Computed values

SevenNet-l3i5 (machine-learned potential) run on Al2NP (space group P3m1, no. 156), +1% biaxial strain in the (0001) plane finished: average volume per atom = 14.9 Å³/atom
PBE run on Ti5Nb2C3N4 (space group R3m, no. 160), at 8 GPa finished: average volume per atom = 9.9 Å³/atom